Within r2SCAN+rVV10, Be substituting for As (Be_As) in As2Se3 (C2/m, #12) (4i Wyckoff site, 6 Se neighbours, mean distance 2.68 Å) is found to have a nearest-neighbour Be–Se distance, charge state +1 of 2.21 Å, a displacement of Be from the lattice site in charge state +1 of 0.66 Å, a nearest-neighbour Be–Se distance, charge state -1 of 2.25 Å and a displacement of Be from the lattice site in charge state -1 of 0.70 Å.

Within HSE06 on r2SCAN geometries, an H atom (neighbours Zn at 1.61 Å (which has 4 O), Zn at 1.96 Å (4 O), In at 2.43 Å (3 O); nearest O at 2.45 and 2.70 Å) at an O vacancy holding one H (charge -1; as H on metal; the missing O was bonded to 2 In, 1 Ga and 1 Zn; nearest metals In at 1.8 Å, In at 2.2 Å, Ga at 2.4 Å, Zn at 2.8 Å and Zn at 3.4 Å) in amorphous oxide with a metal composition of In:Ga:Zn = 2:1:3 (remark: such values missed their lab check, which had only other elements; a learned potential made the glass; it may ionize in a larger cell; metals trap two of the electrons, and in HSE06 such forms are almost never as stable as charge +1; includes a lasting rearrangement of the glass) is found to have a C_Q(²H) of 0.052 MHz and an electric field gradient asymmetry parameter of 0.34.

Within DFT (r2SCAN), interstitial Sr in amorphous AlN (for q = 0, averaged over cells with only the lowest-energy site of each counted) (remark: a learned potential made the glass) is found to have a Bader charge of Sr of 1.46 e and a total magnetization of 0.0 Bohr magnetons.

The band of the C-H stretch of CH2 bonded to C and Ga (the lower in wavenumber of 2 such; one mode per cell) at the reacting site after the step O-H* + GaEt3 → O-GaEt2* + C2H6 on hydroxylated monoclinic HfO2(-111), with 2.3 terminal OH and 2.3 bridging OH per nm² (1.3 nm² cell) was studied in DFT (PBEsol) (remark: not checked against measurements; the product may have lower forms; rough, from few k-points), where its in-plane IR intensity per cell (x + y) equals 73 km/mol.